{"formula": "C2 Mo1 Nb1", "sg": "P-3m1, No. 164", "case": "neutral v_Nb center, 36-atom cell", "xc": "r²SCAN", "DOS within ~0.4 eV of EF [states/eV per atom]": 0.553}